First-principles data

* Fe<sub>2</sub>SnGe (space group P-6m2): optB88-vdW N(E) within ~0.4 eV of E<sub>F</sub> 0.831 states/eV per atom, spin polarisation in the vicinity of the Fermi level -43.47 %, maximum spin magnetic moment on a single atom 1.542 μ_B
* Sb<sub>4</sub>S<sub>3</sub>SeTe<sub>2</sub>, substitutional tin impurity at the antimony site (site 3 of 4) in a sheet, 1/16 substitution: PBEsol (remark: doubtful) valence band maximum below the vacuum level 5.01 eV
* Zr<sub>3</sub>Ga<sub>2</sub> (space group P4/mbm): PBEsol N(E) within ~0.2 eV of E<sub>F</sub> 1.078 states/eV per atom
* RbAgC2N2 (space group R-3): PET-OMat-S (machine-learned potential) isotropic shear modulus μ (Hill approximation) 3.51 GPa, Hill-averaged Young's modulus 9.45 GPa, stiffness matrix element C11 11.87 GPa, stiffness matrix element C12 4.67 GPa, stiffness matrix element C13 11.55 GPa, stiffness matrix element C33 37.36 GPa